first intermediate in the aqueous cleavage of the B-N bond of B(NH2)2-NHB(NH2)2 (a cluster model of boron nitride) by F⁻, 3 further explicit waters, etchant at 1 mol/L, associative path; at this point: adduct
functional: B3LYP-D4/C-PCM
B–N(leaving group) distance: 1.521 Å
d(B–F) of the new bond: 1.510 Å
angle subtended at the central atom by the added group and the leaving group: 108 degrees

transition state of the gas-phase ligand exchange Mo((CH3)3CN)2(N(CH3)2)2 + BH3 → MoH((CH3)3CN)2(N(CH3)2) + BH2N(CH3)2, step 2 of 2 on the singlet surface
functional: ωB97X-D3(BJ)
r_B–N (bond formed during the reaction): 1.42 Å
Mayer bond order (MBO) of the B–N bond created during the reaction: 1.23

the gas-phase ligand exchange B(CH3)3 + SiH3N(CH3)2 → B(CH3)2(N(CH3)2) + SiH3CH3
functional: ωB97X-D3(BJ)
length of the new boron–nitrogen bond in the first reaction product: 1.41 Å
Mayer bond order of the new B-N bond in the first product: 1.37
Hirshfeld atomic charge of boron in product 1: 0.17 e
r(Si–C) for the bond formed in the second product: 1.87 Å
Mayer bond order (MBO) of the newly formed Si–C bond in the second product: 1.10
Si Hirshfeld charge (product 2): 0.31 e

the second intermediate in the aqueous cleavage of the B-N bond of B(NH2)2-NHB(NH2)2 (a cluster model of boron nitride) by water (helped by H3PO4), 3 further explicit waters, etchant at 1 mol/L, associative path; at this point: adduct
functional: B3LYP-D4/C-PCM
B–N(leaving group) distance: 1.508 Å
d(B–O) of the new bond: 1.431 Å
angle subtended at the central atom by the added group and the leaving group: 117 degrees

third transition state in the aqueous cleavage of the B-N bond of B(NH2)2-NHB(NH2)2 (a cluster model of boron nitride) by HF2⁻, 3 further explicit waters, etchant at 1 mol/L, associative path; at this point: H transfer
functional: B3LYP-D4/C-PCM
B–N(leaving group) distance: 1.600 Å
imaginary frequency (absolute value): 716 cm⁻¹